DFT results

Calculations on FePtPdNi (space group Pmmm) (-1.2% biaxial strain in the (001) plane) with GGA-PBE yield a unit cell dimension a of 3.629 Å, a lattice constant b of 3.797 Å, a c lattice constant of 3.920 Å, a density ρ of 12.79 g cm⁻³, a mean NN distance of 2.626 Å and a shortest Pd–X distance (X in the first shell) of 2.626 Å.
With GGA-PBE, we obtain for Al₆P₃As₂Sb (space group C2) (strained +3.6% in shear between [010] and [001]) a calculated bandgap energy of 0.84 eV.
Calculations on ZrMoTe4 (space group P-6m2) (+4.5% biaxial strain in the (0001) plane) with SCAN (remark: doubtful) yield a DOS near E_F (about ±0.2 eV) of 0.263 states/eV per atom.
Calculations on Sr2HfSnO6 (space group P4/mmm) with r2SCAN meta-GGA (remark: doubtful) yield a harmonic average of the effective mass of holes over crystal directions of 1.348 m_e.
With GGA-PBE, we obtain for the vanadium molybdenum silicide VMoSi₄ (space group Cmmm) an E_f of -0.45 eV per atom.
With PET-OMAD-S (machine-learned potential), we obtain for the platinum palladium nickel silicide PtPd₂Ni₃Si₃ (space group Amm2) (under biaxial strain of +0.8% in the (010) plane) an average volume per atom of 12.4 Å³ per atom.
Calculations on cubic PdS₂ with optB86b-vdW yield a DOS near E_F (about ±0.4 eV) of 0.562 states/eV per atom.
Calculations on GaAl2As3 (space group Imm2) with HSE06@PBE yield a calculated bandgap energy of 1.94 eV.